Calculated properties

AgAlSeS (space group I212121) / r²SCAN / mean on-site force constant Φii of Ag 44 N/m / mean on-site force constant Φii of Al 185 N/m / mean on-site force constant Φii of Se 142 N/m / mean on-site force constant Φii of S 149 N/m
CuMg(SO4)2 (space group P21/c) / r²SCAN / root mean square displacement (RMSD) of Cu along the crystallographic a axis at 298 K 0.108 Å / root mean square displacement (RMSD) of Cu along the crystallographic b axis at 298 K 0.088 Å / rms displacement of Cu along c at 298 K 0.074 Å / root mean square displacement (RMSD) of Mg along the crystallographic a axis at 298 K 0.082 Å / root mean square displacement (RMSD) of Mg along the crystallographic b axis at 298 K 0.085 Å / rms displacement of Mg along c at 298 K 0.082 Å
CoGeF6 (space group R-3) / r2SCAN+U and HSE06 / highest longitudinal-optic (LO) polar mode frequency 691 cm^-1
Gd6BiO12 (space group R-3), at 600 K / r²SCAN / cubic anharmonicity of the forces at classical thermal amplitudes as a percentage of the harmonic term 25 / four-phonon share of heat-carrying phonon scattering in per cent 8 / percentage of κ_lat carried by phonon coherences 19
ordered W0.5Mo0.5O3 (space group Amm2), electron transport / r2SCAN + spin-orbit coupling / thermoelectric power at 600 K and a carrier density of 1e+18 cm⁻³ -652 μV K⁻¹ / thermoelectric power at 600 K and a carrier density of 1e+19 cm⁻³ -455 μV K⁻¹ / thermoelectric power at 600 K and a carrier density of 1e+20 cm⁻³ -266 μV K⁻¹ / thermoelectric power at 600 K and a carrier density of 1e+21 cm⁻³ -92 μV K⁻¹
Mg3Si2O5(OH)4 (space group P31m) / r2SCAN and r2SCAN+rVV10 (remark: signs depend on the cell's orientation) / ionic contribution to the Pockels coefficient r33 1.64 pm/V / ionic contribution to the Pockels coefficient r13 0.46 pm/V / ionic contribution to the Pockels coefficient r11 0.06 pm/V / ionic contribution to the Pockels coefficient r51 -0.17 pm/V
RbAu(SO4)2 (space group P-1), hole transport / r2SCAN + spin-orbit coupling / thermoelectric power at 900 K and a carrier density of 1e+18 cm⁻³ 775 μV K⁻¹ / thermoelectric power at 900 K and a carrier density of 1e+19 cm⁻³ 577 μV K⁻¹ / thermoelectric power at 900 K and a carrier density of 1e+20 cm⁻³ 378 μV K⁻¹ / thermoelectric power at 900 K and a carrier density of 1e+21 cm⁻³ 179 μV K⁻¹
La3Ta2N6 (space group I4/mmm) / PBEsol + spin-orbit coupling / plasma frequency 2.7 eV / square root of the mean-square Fermi velocity 0.39 ×10⁶ m/s / Allen–Dynes logarithmically averaged phonon energy 19 meV / λ-weighted rms phonon frequency √⟨ω²⟩ 29 meV / λ⟨(ħω)²⟩ 680 meV² / median phonon energy weighted by α²F(ω)/ω 16 meV